DFT results

According to RPBE at r2SCAN's lattice, S on O's site in monoclinic HfO2 (P21/c) (charge 0, at a 3-fold site of O, C1 symmetry) has a mean separation of the defect's sulfur atom from 2 neighbouring hafnium atoms of 2.373 angstrom.